DFT results

According to r²SCAN+rVV10, Cu4MnC2S2 (P-1) has an E_coh of 4.87 eV per atom and a DOS at the Fermi level of 0.251 per eV per atom.